Calculated properties

Within PET-MAD-S 1.6 (machine-learned potential), KNaNiF6 (space group No. 216) (remark: doubtful: the cell and its end members may not have kept one structure) is found to have an enthalpy of mixing ΔH_mix from the Fm-3m end members K2NiF6 and Na2NiF6 of 12.83 meV/atom.